Computed values

- BaC2 in C2/c, strontium substituting for barium (Sr_{Ba}), 1 of 8 replaced: DFT-PBEsol energy of substitution -0.12 eV
- Ga4P3As in P2221, Te substituting for As, 1 in 4: DFT-HSE06 (remark: doubtful: it includes the strain energy of another functional's geometry) energy of substitution 1.66 eV
- In5PtZr in P4/mmm, silver substituting for indium (Ag_{In}) (11-fold site), 1 of 20 replaced: DFT-HSE06 energy of substitution -0.46 eV
- wurtz-stannite Cu2MgS4Si, hafnium substituting for copper (Hf_{Cu}), 1 of 8 replaced: DFT (LDA) (remark: doubtful: it includes the strain energy of another functional's geometry) energy of substitution 1.26 eV
- InNi6Ta in P4/mmm, manganese substituting for nickel (Mn_{Ni}) (next to 2 In, 8 Ni and 2 Ta), 1 of 24 replaced: MACE-MPA-0 (machine-learned potential) energy of substitution 0.65 eV
- Ge4Si4Ti3W in P2, hafnium substituting for titanium (Hf_{Ti}) (next to 6 Ge, 4 Si, 2 Ti and 2 W), 1 of 6 replaced: r2SCAN+SOC (remark: doubtful: it includes the strain energy of another functional's geometry) energy of substitution 0.17 eV
- GeHfO8Ti2 in Pmm2, antimony substituting for germanium (Sb_{Ge}), 1 of 4 replaced: vdW-DF3-opt1 (remark: doubtful: it includes the strain energy of another functional's geometry) energy of substitution 1.55 eV
- fluorite-type PtSn2 in Fm-3m, lead substituting for platinum (Pb_{Pt}), 1 of 8 replaced: r2SCAN+SOC (remark: doubtful) energy of substitution 3.42 eV
- Cd3Hg3S5Se in P1, Ga substituting for Hg (site 1 of 3), 1 in 9: PET-MAD-S 1.6 (machine-learned potential) energy of substitution -1.39 eV
- CaZn4Ge3 in P4/mmm, Al substituting for Ge (5-fold site), 1 in 12: DFT-r2SCAN energy of substitution 0.09 eV
- In4SSeTe2 in R3m, tin substituting for indium (Sn_{In}) (site 1 of 4), 1 of 16 replaced: vdW-DF3-opt2 (remark: doubtful: it includes the strain energy of another functional's geometry) energy of substitution 0.85 eV
- Pt4AgTe8 in I-4m2, P substituting for Te (4-fold site), 1 in 16: LAK (remark: doubtful: it includes the strain energy of another functional's geometry) energy of substitution 0.21 eV
- NiRuY2 in P4/mmm, lutetium substituting for yttrium (Lu_{Y}), 1 of 16 replaced: DFT-PBEsol energy of substitution -0.20 eV
- zinc-blende GaSb, tungsten substituting for gallium (W_{Ga}), 1 of 16 replaced: SevenNet-0 (machine-learned potential) energy of substitution 3.04 eV
- Al4CuMo in P4/mmm, manganese substituting for copper (Mn_{Cu}), 1 of 4 replaced: PET-OMat-S (machine-learned potential) energy of substitution 1.17 eV
- Ir4MnV3 in Cmmm, nickel substituting for iridium (Ni_{Ir}) (site 2 of 2), 1 of 16 replaced: DFT-r2SCAN (remark: doubtful) energy of substitution 0.71 eV
- Cd3STe2 in P1, phosphorus substituting for tellurium (P_{Te}) (site 1 of 4), 1 of 8 replaced: DFT-PBEsol energy of substitution 1.29 eV
- GeHgSb2 in I-42d, silicon substituting for germanium (Si_{Ge}), 1 of 10 replaced: DFT-PBEsol energy of substitution 0.14 eV
- Al3CuTi2 in P3m1, platinum substituting for copper (Pt_{Cu}), 1 of 4 replaced: r2SCAN-L energy of substitution -1.70 eV
- Pd3Sr2 in C2/c, tantalum substituting for strontium (Ta_{Sr}), 1 of 12 replaced: rev-vdW-DF2 (remark: doubtful: it includes the strain energy of another functional's geometry) energy of substitution 2.84 eV
- In6Se5S in P3m1, Zn substituting for In (site 2 of 6), 1 in 18: rVV10 energy of substitution 0.51 eV
- As3Ba2Pd4Zn in P-4m2, copper substituting for palladium (Cu_{Pd}) (site 2 of 3), 1 of 16 replaced: DFT-r2SCAN energy of substitution 0.45 eV
- Bi2NaO6Ru in R3, selenium substituting for oxygen (Se_{O}) (3-fold site), 1 of 18 replaced: DFT-PBEsol energy of substitution 2.80 eV
- Pb5Sn3Te8 in Cmmm, sodium substituting for lead (Na_{Pb}) (site 3 of 3), 1 of 10 replaced: DFT-PBEsol (remark: doubtful: the cell isn't fully relaxed) energy of substitution -0.44 eV